First-principles data

| Crystal | System | Theory | Result |
|---|---|---|---|
| Ga + Ge system (two neutral atoms in free space) | lowest electronic state identified | scalar-relativistic r2SCAN | energy of the second-lowest electron configuration found relative to the lowest at r = 1.1 Å 0.51 eV; energy of the second-lowest electron configuration found relative to the lowest at r = 1.2 Å 0.97 eV; energy of the second-lowest electron configuration found relative to the lowest at r = 1.8 Å 0.22 eV; energy of the second-lowest electron configuration found relative to the lowest at r = 2 Å 0.40 eV; energy of the second-lowest electron configuration found relative to the lowest at r = 2.2 Å 0.85 eV |
| Mn + Hf system (two neutral atoms in free space) | lowest electronic state identified | scalar-relativistic r2SCAN | energy of the second-lowest electron configuration found relative to the lowest at r = 0.7 Å 0.61 eV; energy of the second-lowest electron configuration found relative to the lowest at r = 1.5 Å 0.50 eV; energy of the second-lowest electron configuration found relative to the lowest at r = 1.8 Å 0.64 eV; energy of the second-lowest electron configuration found relative to the lowest at r = 2 Å 0.05 eV |
| Zr + Lu system (two neutral atoms in free space) | lowest electronic state identified | scalar-relativistic r2SCAN | energy of the second-lowest electron configuration found relative to the lowest at r = 1.5 Å 0.29 eV; energy of the second-lowest electron configuration found relative to the lowest at r = 1.6 Å 0.03 eV; energy of the second-lowest electron configuration found relative to the lowest at r = 1.8 Å 0.36 eV; energy of the second-lowest electron configuration found relative to the lowest at r = 2 Å 0.04 eV; energy of the second-lowest electron configuration found relative to the lowest at r = 2.2 Å 0.01 eV; energy of the second-lowest electron configuration found relative to the lowest at r = 2.4 Å 0.15 eV |
| K + Hf system (two neutral atoms in free space) | lowest electronic state identified | scalar-relativistic r2SCAN | energy of the second-lowest electron configuration found relative to the lowest at r = 0.9 Å 0.26 eV; energy of the second-lowest electron configuration found relative to the lowest at r = 1 Å 0.35 eV; energy of the second-lowest electron configuration found relative to the lowest at r = 1.1 Å 0.38 eV; energy of the second-lowest electron configuration found relative to the lowest at r = 1.2 Å 0.25 eV; energy of the second-lowest electron configuration found relative to the lowest at r = 1.3 Å 0.27 eV; energy of the second-lowest electron configuration found relative to the lowest at r = 1.4 Å 0.09 eV |
| He + Sn system (two neutral atoms in free space) | lowest electronic state identified | scalar-relativistic r2SCAN | energy of the second-lowest electron configuration found relative to the lowest at r = 0.1 Å 0.59 eV; energy of the second-lowest electron configuration found relative to the lowest at r = 0.125 Å 0.68 eV; energy of the second-lowest electron configuration found relative to the lowest at r = 0.15 Å 0.70 eV; energy of the second-lowest electron configuration found relative to the lowest at r = 0.2 Å 0.86 eV; energy of the second-lowest electron configuration found relative to the lowest at r = 2.2 Å 0.86 eV; energy of the second-lowest electron configuration found relative to the lowest at r = 2.4 Å 0.55 eV |
| V + Os system (two neutral atoms in free space) | lowest electronic state identified | scalar-relativistic r2SCAN | energy of the second-lowest electron configuration found relative to the lowest at r = 0.7 Å 0.56 eV; energy of the second-lowest electron configuration found relative to the lowest at r = 0.8 Å 0.73 eV; energy of the second-lowest electron configuration found relative to the lowest at r = 0.9 Å 0.68 eV; energy of the second-lowest electron configuration found relative to the lowest at r = 1 Å 0.57 eV; energy of the second-lowest electron configuration found relative to the lowest at r = 1.1 Å 0.37 eV; energy of the second-lowest electron configuration found relative to the lowest at r = 1.2 Å 0.09 eV |
| Ar + Hf system (two neutral atoms in free space) | lowest electronic state identified | scalar-relativistic r2SCAN | energy of the second-lowest electron configuration found relative to the lowest at r = 1.3 Å 0.61 eV; energy of the second-lowest electron configuration found relative to the lowest at r = 1.4 Å 0.36 eV; energy of the second-lowest electron configuration found relative to the lowest at r = 1.5 Å 0.16 eV; energy of the second-lowest electron configuration found relative to the lowest at r = 1.8 Å 0.04 eV; energy of the second-lowest electron configuration found relative to the lowest at r = 2 Å 0.04 eV; energy of the second-lowest electron configuration found relative to the lowest at r = 2.2 Å 0.04 eV |
| Al + Hg system (two neutral atoms in free space) | lowest electronic state identified | scalar-relativistic r2SCAN | energy of the second-lowest electron configuration found relative to the lowest at r = 1.2 Å 0.25 eV; energy of the second-lowest electron configuration found relative to the lowest at r = 1.3 Å 0.06 eV; energy of the second-lowest electron configuration found relative to the lowest at r = 1.4 Å 0.30 eV; energy of the second-lowest electron configuration found relative to the lowest at r = 1.5 Å 0.50 eV; energy of the second-lowest electron configuration found relative to the lowest at r = 1.6 Å 0.67 eV; energy of the second-lowest electron configuration found relative to the lowest at r = 1.8 Å 0.99 eV |
| Cd + W system (two neutral atoms in free space) | lowest electronic state identified | scalar-relativistic r2SCAN | energy of the second-lowest electron configuration found relative to the lowest at r = 1.5 Å 0.18 eV; energy of the second-lowest electron configuration found relative to the lowest at r = 1.6 Å 0.35 eV; energy of the second-lowest electron configuration found relative to the lowest at r = 1.8 Å 0.11 eV; energy of the second-lowest electron configuration found relative to the lowest at r = 2 Å 0.65 eV |
| an isolated pair of neutral Sc and Hf atoms | lowest electronic state found | scalar-relativistic r2SCAN | energy of the second-lowest electron configuration found relative to the lowest at r = 0.9 Å 0.12 eV; energy of the second-lowest electron configuration found relative to the lowest at r = 1 Å 0.29 eV; energy of the second-lowest electron configuration found relative to the lowest at r = 1.1 Å 0.77 eV; energy of the second-lowest electron configuration found relative to the lowest at r = 1.2 Å 0.42 eV; energy of the second-lowest electron configuration found relative to the lowest at r = 1.3 Å 0.06 eV; energy of the second-lowest electron configuration found relative to the lowest at r = 1.4 Å 0.27 eV |
| Ge + Tl system (two neutral atoms in free space) | lowest electronic state identified | scalar-relativistic r2SCAN | energy of the second-lowest electron configuration found relative to the lowest at r = 2.2 Å 0.56 eV; energy of the second-lowest electron configuration found relative to the lowest at r = 2.4 Å 0.96 eV |
| an isolated pair of neutral He and Se atoms | lowest electronic state found | scalar-relativistic r2SCAN | energy of the second-lowest electron configuration found relative to the lowest at r = 1.6 Å 0.70 eV; energy of the second-lowest electron configuration found relative to the lowest at r = 1.8 Å 0.32 eV; energy of the second-lowest electron configuration found relative to the lowest at r = 2 Å 0.86 eV; energy of the second-lowest electron configuration found relative to the lowest at r = 2.2 Å 0.50 eV; energy of the second-lowest electron configuration found relative to the lowest at r = 2.4 Å 0.29 eV; energy of the second-lowest electron configuration found relative to the lowest at r = 2.6 Å 0.16 eV |
| Rh + Hf system (two neutral atoms in free space) | lowest electronic state identified | scalar-relativistic r2SCAN | energy of the second-lowest electron configuration found relative to the lowest at r = 0.4 Å 0.35 eV; energy of the second-lowest electron configuration found relative to the lowest at r = 0.45 Å 0.24 eV; energy of the second-lowest electron configuration found relative to the lowest at r = 0.5 Å 0.23 eV; energy of the second-lowest electron configuration found relative to the lowest at r = 0.6 Å 0.60 eV; energy of the second-lowest electron configuration found relative to the lowest at r = 0.7 Å 0.50 eV; energy of the second-lowest electron configuration found relative to the lowest at r = 0.8 Å 0.30 eV |
| Sc + Kr system (two neutral atoms in free space) | lowest electronic state identified | scalar-relativistic r2SCAN | energy of the second-lowest electron configuration found relative to the lowest at r = 1.8 Å 0.17 eV; energy of the second-lowest electron configuration found relative to the lowest at r = 2 Å 0.18 eV; energy of the second-lowest electron configuration found relative to the lowest at r = 2.2 Å 0.06 eV; energy of the second-lowest electron configuration found relative to the lowest at r = 2.6 Å 0.04 eV; energy of the second-lowest electron configuration found relative to the lowest at r = 2.8 Å 0.07 eV; energy of the second-lowest electron configuration found relative to the lowest at r = 3 Å 0.08 eV |
| P + Te system (two neutral atoms in free space) | lowest electronic state identified | scalar-relativistic r2SCAN | energy of the second-lowest electron configuration found relative to the lowest at r = 0.3 Å 0.92 eV; energy of the second-lowest electron configuration found relative to the lowest at r = 0.35 Å 0.37 eV; energy of the second-lowest electron configuration found relative to the lowest at r = 0.4 Å 0.25 eV; energy of the second-lowest electron configuration found relative to the lowest at r = 0.5 Å 0.27 eV; energy of the second-lowest electron configuration found relative to the lowest at r = 0.6 Å 0.31 eV; energy of the second-lowest electron configuration found relative to the lowest at r = 0.9 Å 0.95 eV |
| Kr + La system (two neutral atoms in free space) | lowest electronic state identified | scalar-relativistic r2SCAN | energy of the second-lowest electron configuration found relative to the lowest at r = 3.25 Å 0.02 eV; energy of the second-lowest electron configuration found relative to the lowest at r = 3.5 Å 0.02 eV |
| Mg + Pt system (two neutral atoms in free space) | lowest electronic state identified | scalar-relativistic r2SCAN | energy of the second-lowest electron configuration found relative to the lowest at r = 0.6 Å 0.23 eV; energy of the second-lowest electron configuration found relative to the lowest at r = 0.7 Å 0.59 eV; energy of the second-lowest electron configuration found relative to the lowest at r = 0.8 Å 0.36 eV; energy of the second-lowest electron configuration found relative to the lowest at r = 0.9 Å 0.22 eV; energy of the second-lowest electron configuration found relative to the lowest at r = 1 Å 0.65 eV; energy of the second-lowest electron configuration found relative to the lowest at r = 1.1 Å 0.60 eV |
| Se + Ta system (two neutral atoms in free space) | lowest electronic state identified | scalar-relativistic r2SCAN | energy of the second-lowest electron configuration found relative to the lowest at r = 0.4 Å 0.39 eV; energy of the second-lowest electron configuration found relative to the lowest at r = 0.45 Å 0.12 eV; energy of the second-lowest electron configuration found relative to the lowest at r = 0.5 Å 0.47 eV; energy of the second-lowest electron configuration found relative to the lowest at r = 1 Å 0.58 eV; energy of the second-lowest electron configuration found relative to the lowest at r = 1.1 Å 0.46 eV; energy of the second-lowest electron configuration found relative to the lowest at r = 1.2 Å 0.02 eV |
| Ba + Lu system (two neutral atoms in free space) | lowest electronic state identified | scalar-relativistic r2SCAN | energy of the second-lowest electron configuration found relative to the lowest at r = 2.2 Å 0.07 eV; energy of the second-lowest electron configuration found relative to the lowest at r = 2.4 Å 0.24 eV; energy of the second-lowest electron configuration found relative to the lowest at r = 2.6 Å 0.30 eV; energy of the second-lowest electron configuration found relative to the lowest at r = 2.8 Å 0.37 eV |
| Cu + Ag system (two neutral atoms in free space) | lowest electronic state identified | scalar-relativistic r2SCAN | energy of the second-lowest electron configuration found relative to the lowest at r = 0.3 Å 0.97 eV; energy of the second-lowest electron configuration found relative to the lowest at r = 0.4 Å 0.57 eV; energy of the second-lowest electron configuration found relative to the lowest at r = 0.5 Å 0.49 eV; energy of the second-lowest electron configuration found relative to the lowest at r = 0.8 Å 0.75 eV; energy of the second-lowest electron configuration found relative to the lowest at r = 0.9 Å 0.09 eV; energy of the second-lowest electron configuration found relative to the lowest at r = 1 Å 0.09 eV |
| Co + Hg system (two neutral atoms in free space) | lowest electronic state identified | scalar-relativistic r2SCAN | energy of the second-lowest electron configuration found relative to the lowest at r = 1.4 Å 0.22 eV; energy of the second-lowest electron configuration found relative to the lowest at r = 1.6 Å 0.17 eV; energy of the second-lowest electron configuration found relative to the lowest at r = 1.8 Å 0.11 eV; energy of the second-lowest electron configuration found relative to the lowest at r = 2 Å 0.13 eV; energy of the second-lowest electron configuration found relative to the lowest at r = 2.2 Å 0.10 eV |
| P + Rb system (two neutral atoms in free space) | lowest electronic state identified | scalar-relativistic r2SCAN | energy of the second-lowest electron configuration found relative to the lowest at r = 0.25 Å 0.39 eV; energy of the second-lowest electron configuration found relative to the lowest at r = 0.3 Å 0.08 eV; energy of the second-lowest electron configuration found relative to the lowest at r = 0.35 Å 0.11 eV; energy of the second-lowest electron configuration found relative to the lowest at r = 0.5 Å 0.18 eV; energy of the second-lowest electron configuration found relative to the lowest at r = 0.6 Å 0.35 eV; energy of the second-lowest electron configuration found relative to the lowest at r = 0.9 Å 0.11 eV |
| Mg + Mo system (two neutral atoms in free space) | lowest electronic state identified | scalar-relativistic r2SCAN | energy of the second-lowest electron configuration found relative to the lowest at r = 1.2 Å 0.52 eV; energy of the second-lowest electron configuration found relative to the lowest at r = 1.3 Å 0.90 eV; energy of the second-lowest electron configuration found relative to the lowest at r = 1.4 Å 0.93 eV; energy of the second-lowest electron configuration found relative to the lowest at r = 1.5 Å 0.36 eV; energy of the second-lowest electron configuration found relative to the lowest at r = 1.6 Å 0.22 eV; energy of the second-lowest electron configuration found relative to the lowest at r = 1.8 Å 0.58 eV |
| Ru + Hg system (two neutral atoms in free space) | lowest electronic state identified | scalar-relativistic r2SCAN | energy of the second-lowest electron configuration found relative to the lowest at r = 1 Å 0.71 eV; energy of the second-lowest electron configuration found relative to the lowest at r = 1.1 Å 0.45 eV; energy of the second-lowest electron configuration found relative to the lowest at r = 1.2 Å 0.14 eV; energy of the second-lowest electron configuration found relative to the lowest at r = 1.3 Å 0.41 eV; energy of the second-lowest electron configuration found relative to the lowest at r = 1.4 Å 0.33 eV; energy of the second-lowest electron configuration found relative to the lowest at r = 1.5 Å 0.10 eV |